YAg2InO4 (P-3m1)
functional: r2SCAN meta-GGA
hull distance: 20 meV per atom
cohesion energy: 4.79 eV/atom
density ρ: 6.41 g/cc

CuSnY2 (No. 11)
functional: r2SCAN meta-GGA
EFG tensor eigenvalue Vzz for Cu: 6.60 ×10²¹ V/m²
η of the EFG at Cu: 0.28
Cu NQCC (absolute value): 35.1 MHz
frequency of the uppermost Cu NQR line: 17.8 MHz
EFG tensor eigenvalue Vzz for Sn: -2.63 ×10²¹ V/m²
η of the EFG at Sn: 0.44

CuRuZr2 (No. 123)
functional: r2SCAN meta-GGA
absorption cross section per unit volume of a small sphere in water from 400 to 700 nm: 15 μm²/μm³
absorption cross section per unit volume of a small sphere in water from 700 to 1350 nm: 5.6 μm²/μm³

AsBaSe2 (No. 5)
functional: r²SCAN+rVV10
valence-band separation Ev1 − Ev2: 0.15 eV